Simulation summary

* cubic Hf2Co6B (Fm-3m): MACE-MPA-0 (machine-learned potential) (remark: without LO-TO splitting) highest-frequency Γ mode without LO–TO splitting 571 cm-1
* rhombohedral Cu2In2SnSb (R3m): MACE-MPA-0 (machine-learned potential) (remark: without LO-TO splitting) highest-frequency Γ mode without LO–TO splitting 129 cm-1
* tetragonal YFeIn5 (P4/mmm): PET-OMat-S (machine-learned potential) (remark: not the ground state; without LO-TO splitting) highest-frequency Γ mode without LO–TO splitting 196 cm-1
* BaCu2InS4 (I-42m): SevenNet-0 (machine-learned potential) (remark: without LO-TO splitting) highest-frequency Γ mode without LO–TO splitting 292 cm-1
* triclinic C9H8BrNO (P-1), pressurized to 2 GPa: rVV10 (remark: without LO-TO splitting) highest-frequency Γ mode without LO–TO splitting 3151 cm-1
* tetragonal Na2LiAsSe4 (I-4): DFT (PBEsol) (remark: without LO-TO splitting) highest-frequency Γ mode without LO–TO splitting 393 cm-1
* tetragonal RuRhCo2Al4 (I4/mmm): hybrid DFT (HSE06) (remark: without LO-TO splitting) highest-frequency Γ mode without LO–TO splitting 442 cm-1
* Mg2GaAl2 (P2/m): DFT (PBEsol) (remark: without LO-TO splitting) highest-frequency Γ mode without LO–TO splitting 354 cm-1
* tetragonal MoFeIr2 (P4/mmm): DFT (PBEsol) (remark: without LO-TO splitting) highest-frequency Γ mode without LO–TO splitting 205 cm-1
* tetragonal FeCuGa2 (P4/mmm): SevenNet-0 (machine-learned potential) (remark: without LO-TO splitting) highest-frequency Γ mode without LO–TO splitting 213 cm-1
* filled beta-cristobalite-type CsTaN2: DFT-LDA (remark: without LO-TO splitting) highest-frequency Γ mode without LO–TO splitting 1146 cm-1
* orthorhombic ZrNiSi2 (Cmcm): MACE-MPA-0 (machine-learned potential) (remark: without LO-TO splitting) highest-frequency Γ mode without LO–TO splitting 475 cm-1
* cubic Lu2Zr2S7 (Fd-3m): DFT (PBEsol) (remark: without LO-TO splitting) highest-frequency Γ mode without LO–TO splitting 407 cm-1
* tetragonal Co5Pd4 (I4/mmm): EAM (force field) (remark: without LO-TO splitting) highest-frequency Γ mode without LO–TO splitting 247 cm-1
* orthorhombic Fe4Co3NiB4 (Amm2): PET-OMat-S (machine-learned potential) (remark: without LO-TO splitting) highest-frequency Γ mode without LO–TO splitting 530 cm-1
* hexagonal ScSnN (P-6m2): PET-MAD-S 1.6 (machine-learned potential) (remark: without LO-TO splitting) highest-frequency Γ mode without LO–TO splitting 516 cm-1
* rhombohedral Cd5Pb2S6Se (R3m): PET-OMat-S+D3(BJ) (machine-learned potential) (remark: without LO-TO splitting) highest-frequency Γ mode without LO–TO splitting 282 cm-1
* tetragonal WCu2Zn (P4/mmm): DFT (PBEsol) (remark: without LO-TO splitting) highest-frequency Γ mode without LO–TO splitting 237 cm-1
* triclinic C4H6O2Se2 (P-1), using the C4H6O2S2 cell parameters: rVV10 (remark: without LO-TO splitting) highest-frequency Γ mode without LO–TO splitting 3091 cm-1
* tetragonal ordered In0.2Al0.8P0.8As0.2 (I-4): DFT (PBEsol) (remark: without LO-TO splitting) highest-frequency Γ mode without LO–TO splitting 431 cm-1
* hexagonal TaCuSi (P63/mmc): DFT (PBEsol) (remark: without LO-TO splitting) highest-frequency Γ mode without LO–TO splitting 455 cm-1
* Ba3CaTi4O10 (I4/mmm): DFT (r2SCAN) (remark: without LO-TO splitting) highest-frequency Γ mode without LO–TO splitting 671 cm-1
* rhombohedral ordered MgGa0.5Al1.5O4 (R3m): SevenNet-l3i5 (machine-learned potential) (remark: without LO-TO splitting) highest-frequency Γ mode without LO–TO splitting 739 cm-1
* orthorhombic NiAl3 (Pmmm), ε_biax = +1.6% in the (001) plane, all other strains zero: PET-OMAD-S (machine-learned potential) (remark: without LO-TO splitting) highest-frequency Γ mode without LO–TO splitting 416 cm-1